Computed values

Compound	Symmetry	Method	Density of states within about 0.4 eV of the Fermi level [states/eV per atom]	Spin polarisation near the Fermi level [%]	Largest spin moment on one atom [μB]
Ti2MnAu9	P4/mmm, #123	optB86b-vdW	1.079	10.63	4.065